## rhombohedral Sb₂Te₃ (R-3m, No. 166)
HSE06 results
calculated least direct gap: 0.26 eV

## H₅LaSr (I4₁md, No. 109)
HSE06 results
calculated least direct gap: 2.02 eV
calculated band gap with spin-orbit coupling: 2.02 eV